hydroxylated α-Al2O3(0001), with 15.3 bridging OH per nm², surface Al atom (bonded to 5 O, and to O of the adsorbate; 0.9 Å below the adsorbate-free surface's top heavy atom) beside the adsorbed product of the step OH* + MeSO3H → O3SMe* + H2O, coverage 0.73 per nm² by r²SCAN ΔSCF on r²SCAN+rVV10 geometries (remark: its lab check passed, but had no case like this; its calibration, in a metal, may not carry over; the product may have lower forms) => Al 2p3/2 core ionization energy (relative to the vacuum level of the surface with no adsorbate, calibrated using one experimental peak) 77.83 eV